Simulation summary

1. HZO (space group Pc), nearest-neighbor Ta$_\text{Hf}$–V$_\text{Hf}$ pair, ordered alloy, lowest-energy configuration for each charge state: hybrid DFT (HSE06) (remark: not checked against measurements) shift of the defect formation energy on -1.5% hydrostatic volume change, q = -3, Fermi level pinned at the valence band maximum 85 meV, shift of the defect formation energy on +1.5% hydrostatic volume change, q = -3, Fermi level pinned at the valence band maximum -93 meV, ΔE$_{form}$ (-2% biaxial strain, (001) plane, q = -3, E$_{F}$ at VBM) -19 meV, ΔE$_{form}$ (+2% biaxial strain, (001) plane, q = -3, E$_{F}$ at VBM) -151 meV, strain-induced shift in formation energy for charge state q = -3 with E$_{F}$ at the valence band maximum, uniaxial stress along [100], ε = -1% -48 meV, strain-induced shift in formation energy for charge state q = -3 with E$_{F}$ at the valence band maximum, uniaxial stress along [100], ε = +1% 29 meV